HSE06 on r²SCAN geometries gives an O atom (neighbours Ga at 1.88 Å (which has 4 O), Zn at 1.96 Å (4 O), In at 2.22 Å (6 O), In at 2.33 Å (5 O); 4.13 Å from the defect) at an O vacancy holding one H (charge 0; as H on metal; the missing O was bonded to 2 In, 1 Ga and 1 Zn; nearest metals Zn at 1.9 Å, Ga at 2.0 Å, In at 2.1 Å, In at 2.2 Å and Ga at 3.7 Å) in amorphous oxide with a metal composition of In:Ga:Zn = 3:1:2 (remark: not checked against measurements; a learned potential made the glass; it may ionize in a larger cell; this form is never the stable one in HSE06) a ¹⁷O a_iso of -56.5 MHz, a ¹⁷O hyperfine tensor eigenvalue closest to zero of -49.3 MHz, a ¹⁷O HFC tensor principal value of intermediate magnitude of -49.4 MHz and a largest-magnitude principal value of the ¹⁷O hyperfine tensor of -70.9 MHz.
transition-state theory with Eckart tunneling on ωB97M-V//ωB97X-D3(BJ) gives H + MoCl5 → HCl + MoCl4 (abstraction, gas phase) (remark: not checked against measurements) a log10 of the per-collision reaction probability at 100 °C in the high-pressure limit of -2.7, a log10 of the per-collision reaction probability at 200 °C in the high-pressure limit of -2.5, a log10 of the per-collision reaction probability at 300 °C in the high-pressure limit of -2.4 and a log10 of the per-collision reaction probability at 400 °C in the high-pressure limit of -2.3.
transition-state theory on optB88-vdW//r²SCAN+rVV10 (no better than guessing on published processes) predicts that the initial uptake of bis(cyclopentadienyl)ruthenium after the inhibitor butanethiol (100 Pa; a full layer wherever it stays) on bare Cu(111) versus methylated amorphous SiO2 (a model of SiOCH), with 2.8 Si-CH3 and 1.4 OH per nm² (precursor partial pressure 10 Pa) (remark: r2SCAN+rVV10 missed its lab check on sticking probabilities; first steps on ideal surfaces, not a film's selectivity; one patch of a glass that a learned potential made; the slab may have a lower form; this approach missed its lab check on selectivity; uptake on Cu(111) is rough; uptake on SiOCH may be too low) has a log10 of the uptake rate ratio of Cu(111) to SiOCH at 150 °C of -28.1 and a log10 of the uptake rate ratio of Cu(111) to SiOCH at 250 °C of -23.5.
r²SCAN on an unrelaxed geometry taken from a crystal predicts that gaseous Cu(C5H2F7N2)2 (C5H2F7N2 has SMILES N=C(C(F)=C([NH-])C(F)(F)F)C(F)(F)F) (from the crystal with space group P21/c, 4 formula units per primitive cell) has an energy of the S = 3/2 state relative to the S = 1/2 state of 194 kJ/mol.